First-principles data

Task: estimate the PW6B95-D3(BJ)//ωB97X-D3(BJ) result for the gas-phase abstraction AlCl3 + GeH3 → AlCl2 + GeH3Cl (remark: the same calculation in ωB97M-V missed its lab check on activation energies; the saddle lies below the separated products).
Answer: activation enthalpy at 298 K relative to the separated reactants on the doublet surface 57.6 kJ/mol

Task: estimate the CCSD(T)//ωB97X-D3(BJ) result for the bimolecular gas-phase insertion step SiCl$_2$ + RhH(CO)$_4$ → Rh(SiHCl$_2$)(CO)$_4$ (remark: the same calculation in ωB97M-V missed its lab check on activation energies; its basis overbinds saddles with such heavy atoms, so the barrier is probably too low).
Answer: Δ‡H at 298 K (singlet PES, referenced to separated reactants) 65.3 kJ/mol

Task: estimate the ωB97M-V//ωB97X-D3(BJ) result for the gas-phase protolysis Ta(OH)2Cl3 + H2O → Ta(OH)3Cl2 + HCl (remark: this method missed its lab check on activation energies).
Answer: Δ‡H at 298 K (singlet PES, referenced to separated reactants) -2.2 kJ/mol

Q: What does ωB97M-V//ωB97X-D3(BJ) give for gas-phase silyl group transfer between HfI$_4$ and SiH$_2$Cl$_2$ producing Hf(SiHCl$_2$)I$_3$ and HI (remark: not checked against measurements)?
A: The Δ‡H at 298 K (singlet PES, referenced to separated reactants) is 174.6 kJ/mol.

Task: estimate the r2SCAN-D4//ωB97X-D3(BJ) result for the gas-phase reaction Ru(C2H5)Cp(CO)2 + Si(CH3)(OSiH3)3 → Ru(CH3)Cp(CO)2 + Si(OSiH3)3(CH2CH3) (second reactant: a molecular model of a methyl; surface modeled: a low-k organosilicate) (remark: not checked against measurements; part of the path wasn't followed, so the barrier may be higher).
Answer: Δ‡H at 298 K (singlet PES, referenced to separated reactants) 270.6 kJ/mol

Task: estimate the PBE0-D3(BJ)//ωB97X-D3(BJ) result for the gas-phase ligand exchange TaH2F3 + SiH4 → TaH3F2 + SiH3F (remark: not checked against measurements).
Answer: Δ‡H at 298 K (singlet PES, referenced to separated reactants) 53.8 kJ/mol

Task: estimate the r2SCAN-D4//ωB97X-D3(BJ) result for the gas-phase abstraction Ru(EtCp)(dmpd) + F → Ru(cyclo[C(CHCH3)CHCHCHCH])(dmpd) + HF (dmpd: 2,4-dimethylpentadienyl) (remark: the same calculation in ωB97M-V missed its lab check on activation energies).
Answer: activation enthalpy at 298 K relative to the separated reactants on the doublet surface -172.9 kJ/mol

Task: estimate the PBE0-D3(BJ)//ωB97X-D3(BJ) result for the gas-phase ligand exchange V(N(CH3)2)4 + Si2H6 → VH(N(CH3)2)3 + CH3N(CH3)SiH2SiH3 (remark: not checked against measurements; the saddle lies below the separated products).
Answer: activation enthalpy at 298 K relative to the separated reactants on the doublet surface 38.3 kJ/mol

Q: What does r2SCAN-D4//ωB97X-D3(BJ) give for the gas-phase ligand exchange via proton transfer Ti(CH$_3$)Cl$_3$ + CH$_3$CH(CH$_3$)OH → Ti(CH$_3$CH(CH$_3$)O)Cl$_3$ + CH$_4$ (remark: the same calculation in ωB97M-V missed its lab check on activation energies)?
A: The Δ‡H at 298 K (singlet PES, referenced to separated reactants) is 8.0 kJ/mol.

Q: What does r2SCAN-D4//ωB97X-D3(BJ) give for the gas-phase ligand exchange via proton transfer PtF$_6$ + HN(CH$_3$)$_2$ → Pt(N(CH$_3$)$_2$)F$_5$ + HF (remark: the same calculation in ωB97M-V missed its lab check on activation energies; spin-contaminated; strong spin-orbit coupling is left out)?
A: The Δ‡H at 298 K (singlet PES, referenced to separated reactants) is -78.5 kJ/mol.

Task: estimate the ωB97M-V//ωB97X-D3(BJ) result for Ir(acac)(CO)$_2$(g) + CH$_3$SH(g) → Ir(CH$_3$S)(CO)$_2$(g) + Hacac(g) (Hacac: acetylacetone (enol), acac: acetylacetonate) (remark: this method missed its lab check on activation energies; the saddle lies below the separated products; part of the path wasn't followed, so the barrier may be higher).
Answer: Δ‡H at 298 K (singlet PES, referenced to separated reactants) 29.9 kJ/mol

Q: What does ωB97M-V//ωB97X-D3(BJ) give for the gas-phase reaction SiH$_2$(CH$_3$)(N(CH$_3$)$_2$) + BH$_3$ → SiH$_3$N(CH$_3$)$_2$ + BH$_2$CH$_3$ (remark: not checked against measurements)?
A: The Δ‡H at 298 K (singlet PES, referenced to separated reactants) is 24.6 kJ/mol.

Task: estimate the CCSD(T)//ωB97X-D3(BJ) result for the vapor-phase ligand metathesis of SnH$_3$Cl with SiH$_4$ giving SnH$_4$ and SiH$_3$Cl (remark: not checked against measurements; its basis overbinds saddles with such heavy atoms, so the barrier is probably too low).
Answer: Δ‡H at 298 K (singlet PES, referenced to separated reactants) 159.0 kJ/mol

Q: What does PW6B95-D3(BJ)//ωB97X-D3(BJ) give for gas-phase silyl group transfer between NiCl$_2$ and Si$_2$Cl$_6$ producing Ni(SiCl$_3$)Cl and SiCl$_4$ (remark: not checked against measurements; spin-contaminated)?
A: The Δ‡H at 298 K (singlet PES, referenced to separated reactants) is 70.8 kJ/mol.

Task: estimate the PBE0-D3(BJ)//ωB97X-D3(BJ) result for the CrO$_2$Cl + SiH$_3$Cl abstraction channel of the gas-phase CrO$_2$Cl$_2$ + SiH$_3$ reaction (remark: the same calculation in ωB97M-V missed its lab check on activation energies).
Answer: activation enthalpy at 298 K relative to the separated reactants on the doublet surface -26.2 kJ/mol

Q: What does ωB97M-V//ωB97X-D3(BJ) give for the gas-phase MeCp protonolysis Rh(MeCp)(1,3-cyclohexadiene) + PH$_3$ → Rh(PH$_2$)(1,3-cyclohexadiene) + MeCpH (MeCpH: 1-methylcyclopentadiene, chd: 1,3-cyclohexadiene) (remark: this method missed its lab check on activation energies; the saddle lies below the separated products)?
A: The Δ‡H at 298 K (singlet PES, referenced to separated reactants) is 131.8 kJ/mol.